First-principles data

With MS-PBEl, we obtain for Fe at the Cu position in CuHf$_4$Pd (#65) (1/6 substitution) (remark: doubtful: it includes the strain energy of another functional's geometry) an energy of substitution of 0.4 eV.
With r2SCAN, we obtain for Hf at the Sr position (next to 3 Mg and 9 Sr) in MgSr$_5$ (#155) (1/20 substitution) an energy of substitution of 2.7 eV.
Calculations on RuRh2NiAl4 (P4mm) with HSE06 (remark: doubtful: it includes the strain energy of another functional's geometry) yield a formation enthalpy of -1.1 eV atom⁻¹.
With HSE06, we obtain for Rh$_4$Sc$_5$Sn (#123) a theoretical energy band gap of 0.0 eV.
Calculations on a neutral Ni-on-Ti antisite defect in NiTi$_2$Zn$_5$ (#139) (vs. pure elements, 32 atoms/cell) with HSE06 (remark: doubtful: it includes the strain energy of another functional's geometry) yield a formation energy E$_f$ of -0.8 eV.
With r²SCAN+D3(BJ), we obtain for a neutral Te-on-Ti antisite defect (next to 6 Se) in Hf$_3$Se$_9$TeTi$_2$ (#156) (45-atom simulation cell) a near-Fermi-level density of states (DOS, window half-width ≈ 0.4 eV) of 0.211 states/eV per atom.
With PBEsol+D3, we obtain for the (11$\bar{2}$0) facet of BaLaNO (#160) (7.5 Å thick layer) a VBM depth below vacuum of 2.3 eV.
With HSE06, we obtain for Si at the P position in a sheet of Cl$_2$PRh (1/9 substitution) (remark: doubtful: the cell's symmetry or starting geometry may have kept it from a lower structure) a theoretical largest gap near E$_F$ of 1.857 eV, a theoretical E$_{gap}$ (HOMO-LUMO) of 0.655 eV and a largest local spin magnetic moment μ$_{spin}$ of 0.304 μB.
Calculations on P$_5$Sc$_4$Ta (#71) with r2SCAN yield a formation enthalpy of -1.5 eV atom⁻¹.
With HSE06, we obtain for Li at the Ag position (14-fold site) in Ag$_3$La$_4$Pd (#123) (1/12 substitution) (remark: doubtful: it includes the strain energy of another functional's geometry) an energy of substitution of 0.6 eV.
Calculations on F$_{12}$KPt$_2$Rb (#166) with BLYP (remark: doubtful: it includes the strain energy of another functional's geometry) yield a mixing enthalpy with respect to R$\bar{3}$m RbPtF$_6$ and R$\bar{3}$m KPtF$_6$ of 0.442 meV/atom.
With r2SCAN, we obtain for a film with its surfaces parallel to the (110) planes of CTaZr (ca. 9 Å thick, in the ordered crystal's own setting, outermost C sites occupied by Ge) a near-Fermi-level density of states (DOS, window half-width ≈ 0.2 eV) of 0.720 states/eV per atom.
Calculations on a neutral native Ti interstitial in NTi$_3$ (#182) (24-atom simulation cell) with HSE06 yield a near-Fermi-level density of states (DOS, window half-width ≈ 0.4 eV) of 0.482 states/eV per atom.
Calculations on AgInSTe (#9) with HSE12 yield a theoretical energy band gap of 1.5 eV.
Calculations on Mo$_7$Nb$_2$W$_5$ (#6) with PET-MAD-S 1.6 (machine-learned potential) yield a transverse wave speed c$_T$ in a polycrystalline solid of 2.678 km/s and a Debye temperature Θ$_D$ from the average sound velocity of 352.2 K.
Calculations on Al at the Ga position (site 2 of 6) in As$_5$Ga$_6$Sb (#6) (1/24 substitution) with HSE06 yield a theoretical largest gap near E$_F$ of 0.790 eV and a theoretical E$_{gap}$ (HOMO-LUMO) of 0.790 eV.